formula; symmetry; system; theory; surface energy [J/m²]
EuSnI4; #4; (100) face; r2SCAN meta-GGA; 0.12